Sc₂Ge₃Te₆ in R3m was studied in PBEsol (remark: doubtful: it includes the strain energy of another functional's geometry), where its energy of formation equals -0.56 eV per atom.
Within PBE, TaW2N3 in R32 (remark: doubtful: it includes the strain energy of another functional's geometry) is found to have an energy of formation of -0.45 eV per atom.
SbBPAs in R3m was studied in PBEsol, where its energy of formation equals 0.25 eV per atom.
ordered SnS₁.₇₅Se₀.₂₅ in R3m was studied in PET-OMat-S (machine-learned potential), where its energy of formation equals -0.38 eV per atom.
Within optB86b-vdW, SnSi2CGe2 in Imm2 (remark: doubtful: it includes the strain energy of another functional's geometry) is found to have an energy of formation of 0.36 eV per atom.
Within WC, TiGeO₄ in Pmn2₁ (remark: doubtful: it includes the strain energy of another functional's geometry) is found to have an energy of formation of -2.41 eV per atom.
In₂S in Pn3̄m was studied in PBE, where its energy of formation equals 0.32 eV per atom.
Within PET-OMat-S (machine-learned potential), YPtAl in P-62m is found to have an energy of formation of -1.14 eV per atom.